At the scalar-relativistic MP2 level, a neutral P atom interacting with a neutral Pb atom in vacuum (lowest electronic state found, spin-unrestricted) (remark: unlike r2SCAN's) shows a net number of unpaired spins (0.5 Å apart) of 1.
At the scalar-relativistic r2SCAN level, an isolated pair of neutral Ag and Hg atoms (lowest electronic state found, spin-unrestricted) shows a net number of unpaired spins (1.6 Å apart) of 1, a net number of unpaired spins (1.8 Å apart) of 1, a net number of unpaired spins (2 Å apart) of 1, a net number of unpaired spins (2.2 Å apart) of 1, a net number of unpaired spins (2.4 Å apart) of 1 and a net number of unpaired spins (2.6 Å apart) of 1.
According to scalar-relativistic r2SCAN, an isolated pair of neutral Ar and Br atoms (lowest electronic state found, spin-unrestricted) has a net number of unpaired spins (0.2 Å apart) of 1, a net number of unpaired spins (0.25 Å apart) of 1, a net number of unpaired spins (0.3 Å apart) of 1, a net number of unpaired spins (0.35 Å apart) of 1, a net number of unpaired spins (0.4 Å apart) of 1 and a net number of unpaired spins (0.45 Å apart) of 1.
At the scalar-relativistic Hartree-Fock level, a neutral Ga atom interacting with a neutral Nb atom in vacuum (lowest electronic state found, spin-unrestricted) (remark: unlike r2SCAN's) shows a net number of unpaired spins (0.3 Å apart) of 2, a net number of unpaired spins (0.35 Å apart) of 2, a net number of unpaired spins (1.6 Å apart) of 6 and a net number of unpaired spins (1.8 Å apart) of 6.